Calculated properties

Hg8Pb [I4/mmm] was studied in r2SCAN+rVV10 (remark: with most of the surface rearranged), where its elongation of the equilibrium shape equals 1, its flatness of the equilibrium shape equals 1.03, its mean surface energy of the equilibrium shape equals 0.445 J/m², its formation energy of a 5 nm particle equals 0.095 eV per atom and its sphericity of the equilibrium shape equals 0.93.

NaTa3O8 [Ibam] (carriers: electrons) was studied in HSE06 with spin-orbit coupling where it matters, at 300 K, where its density-of-states mass of the electrons in HSE06 equals 1.43 mₑ.

Within DFT (LDA), La4TeS3 [R-3m] is found to have a shear modulus of 41 GPa and a Young's modulus of 105 GPa.

When Al0.5In0.5N (alloy, wurtzite, P63mc) is measured, the optical gap is 2.56 eV (film, sputtered on sapphire, degenerate n-type 10^20-10^21 cm-3, Burstein-Moss shifted). Within DFT (r2SCAN), InAlN2 [P1] (no spin) is found to have a calculated band gap of 1.6 eV.

Ca2V3O8 (100) [C2/m] (on: cation) was studied in DFT (r2SCAN), where its adsorption energy of H2O on a metal or metalloid ion equals -1.18 eV, its adsorption energy of NH3 on a metal or metalloid ion equals -0.97 eV and its adsorption energy of H2O on a metal or metalloid ion less that of NH3 equals -0.21 eV.

Within DFT (r2SCAN), 3R-copper gallium oxide is found to have a free energy of adsorbed OH of 0.56 eV, an overpotential of oxygen evolution of 0.80 V, a free energy of the step from OH to O of 2.03 eV and a distance from 1.6 eV of the free energy of the step from OH to O of 0.43 eV.

Measurements on CsCdBr3 (hexagonal, P63/mmc) find a density of 4.77 g/cm³. Within r2SCAN+rVV10, CsCdBr3 [Pnma] is found to have a density of 4.86 g/cm³, an energy above competing phases of 12 meV/atom and a cohesive energy of 2.80 eV/atom.

Within DFT (r2SCAN), SmPt2Cu3 [P6/mmm] (remark: 4f moments left out) is found to have a magnetic moment of 0.0 μB/atom.

The (111) surface of Ag2CdSnSe3S [Cm] was studied in r2SCAN+rVV10, where its surface energy equals 0.5 J/m2.

Within r2SCAN+rVV10, AgGaTeSe [Cc] is found to have a density of 5.84 g/cm³, an energy above competing phases of 11 meV/atom and a cohesive energy of 3.23 eV/atom.

CaPdCu (101) [Pnma] was studied in the study of adsorption in HSE06 (starting from r2SCAN's structures), where its adsorption energy of H by HSE06 equals -0.361 eV, its adsorption energy of CO by HSE06 equals -1.11 eV and its adsorption energy of H less that of CO by HSE06 equals 0.75 eV.

Within DFT (r2SCAN), TbFeSi2 (111) [P2_1/m] is found to have a work function of 4.1 eV.